First-principles data

| Crystal | Space group | Functional | Theoretical smallest direct gap [eV] |
|---|---|---|---|
| cesium thallium indium chloride (CsTlIn2Cl4) | P2/m, #10 | GW (G₀W₀@HSE06) | 4.065 |
| SSe3Zn4 | R3m, #160 | DFT-LDA | 1.135 |